1. C on Si's site near the interface of nitrided SiO2 on the polar faces of 4H-SiC, 1.1 Å into the 4H-SiC from interface 2, the C face, (000-1), of 4H-SiC against nitrided SiO2, at a site bonded to 2 C + 2 N: r²SCAN (remark: one site in one model; one charge is only metastable; its depth differs with its charge; the same calculation in HSE06 missed its lab check) trap energy ET − EV for the -2/-4 transition, with EV of 4H-SiC 3.49 eV, trap energy ET − EV for the -3/-4 transition, with EV of 4H-SiC 3.48 eV